{"formula": "orthorhombic Hf2Ge3Sb(001) slab", "sg": "Cmcm, #63", "xc": "PET-MAD", "E_ads(H2, molecular) (MLIP energies and geometries) [eV]": -0.41}